Q: What does DFT-r2SCAN give for Si$_\text{V}$ in V$_{2}$Cu$_{3}$O$_{8}$ (space group P2$_{1}$/c) (substituted fraction x = 1/4) (remark: not the ground state)?
A: The substitution energy is 1.0 eV.

Task: estimate the MACE-MPA-0 (machine-learned potential) result for I substituting for Te (site 2 of 3) in WMo3Se5Te3 (space group Pm) (1 in 6) (remark: doubtful: it includes the strain energy of another functional's geometry).
Answer: substitution energy 0.7 eV

Q: What does PET-OMat-S (machine-learned potential) give for Hg$_\text{Al}$ in AlWNbC (space group P$\bar{3}$m1) (substituted fraction x = 1/8)?
A: The substitution energy is 1.2 eV.

Q: What does DFT-r2SCAN give for Si$_\text{N}$ (site 2 of 4) in ordered In$_{0.75}$Ga$_{0.25}$N (space group P3m1) (substituted fraction x = 1/16)?
A: The substitution energy is 3.8 eV.

Q: What does DFT (LDA) give for Se$_\text{Te}$ (next to 4 Ba and 2 La) in LaBaTe$_{2}$ (space group P4/mmm) (substituted fraction x = 1/16) (remark: doubtful: it includes the strain energy of another functional's geometry)?
A: The substitution energy is -0.6 eV.

Q: What does SG4 give for W$_\text{Nb}$ in NbTa$_{2}$VC$_{4}$ (space group R$\bar{3}$m) (substituted fraction x = 1/4)?
A: The substitution energy is 1.5 eV.

Q: What does BEEF-vdW give for S$_\text{B}$ in NpB$_{2}$C (space group R$\bar{3}$m) (substituted fraction x = 1/12) (remark: doubtful: it includes the strain energy of another functional's geometry)?
A: The substitution energy is 2.4 eV.

Q: What does optB88-vdW give for Ag substituting for Hg (next to 1 Se and 3 Te) in Cd4Hg2Se3Te3 (space group P3m1) (1 in 6) (remark: doubtful: it includes the strain energy of another functional's geometry)?
A: The substitution energy is 0.8 eV.